silicon–oxygen bond rupture by F⁻ in water for the Si(OH)3–OSn(OH)3 cluster representing tin silicate, 1 M etchant, 3 more waters treated explicitly, associative channel
functional: ωB97M-V/C-PCM//B3LYP-D4
remark: this method missed its lab check; includes the metal's uptake of water; the metal may hold too few waters; forms with a further bridge, which can be much lower, were left out
ΔG of the reactant complex vs. separated reactants (25 °C): -68.8 kJ/mol
G(TS1) − G(separated reactants) for Si–F formation at 25 °C: -16.6 kJ/mol
Gibbs free energy at 25 °C of adduct intermediate Int1 referenced to the infinitely separated reactants: -24.7 kJ/mol
ΔG(separated reactants → TS2) at 25 °C with 2 H transfers in TS2: -7.5 kJ/mol
Gibbs free energy of the second intermediate (adduct) relative to the separated reactants at 25 °C: -48.8 kJ/mol
ΔG(TS3, Si–O cleavage) vs. separated reactants at 25 °C: -35.9 kJ/mol